Calculated properties

We ran r2SCAN+U on tetragonal FeMoO4 (I41md, No. 109) and found that its maximum local moment m_max is 3.98 μ_B, its spontaneous magnetization is 0.00 T and its energy of the lowest non-ferromagnetic order relative to the ferromagnetic state is -105 meV per magnetic atom.
When tetragonal Fe2Co (I4/mmm, No. 139) is calculated with r2SCAN, the maximum local moment m_max is 2.94 μ_B, the spontaneous magnetization is 2.51 T, the magnitude of the spin polarisation P at the Fermi energy is 14 % and the energy of the lowest non-ferromagnetic order relative to the ferromagnetic state is 279 meV per magnetic atom. Experiment gives Fe2Co (phase not stated) a saturation magnetisation of 2.43 T (298 K, saturation induction, approximate composition).
When tetragonal MnPt2 (P4/mmm, No. 123) is calculated with r2SCAN, the maximum local moment m_max is 3.95 μ_B, the spontaneous magnetization is 0.00 T, the magnitude of the spin polarisation P at the Fermi energy is 0.00 % and the energy of the lowest non-ferromagnetic order relative to the ferromagnetic state is -235 meV per magnetic atom.
When monoclinic LaVF7 (P21/c, No. 14) is calculated with r2SCAN+U+rVV10 (remark: the magnetic order is undecided), the maximum local moment m_max is 0.77 μ_B, the spontaneous magnetization is 0.11 T and the energy of the lowest non-ferromagnetic order relative to the ferromagnetic state is 0.0 meV per magnetic atom.
When trigonal La2HfO4 (P3m1, No. 156) is calculated with r2SCAN+rVV10 (remark: the magnetic order is undecided), the maximum local moment m_max is 0.21 μ_B, the spontaneous magnetization is 0.05 T and the magnitude of the spin polarisation P at the Fermi energy is 99 %.
We ran r2SCAN+rVV10 on trigonal FeSe2 (P-3m1, No. 164) and found that its maximum local moment m_max is 2.68 μ_B, its spontaneous magnetization is 0.00 T, its magnitude of the spin polarisation P at the Fermi energy is 0.00 % and its energy of the lowest non-ferromagnetic order relative to the ferromagnetic state is -16 meV per magnetic atom.
When monoclinic CoInF7 (P21, No. 4) is calculated with r2SCAN+U+rVV10, the maximum local moment m_max is 0.81 μ_B, the spontaneous magnetization is 0.00 T and the energy of the lowest non-ferromagnetic order relative to the ferromagnetic state is -1 meV per magnetic atom.
We ran r2SCAN+U on monoclinic ZnFeInO4 (Cm, No. 8) (remark: the magnetic order is undecided) and found that its maximum local moment m_max is 3.84 μ_B, its spontaneous magnetization is 0.23 T and its energy of the lowest non-ferromagnetic order relative to the ferromagnetic state is -118 meV per magnetic atom.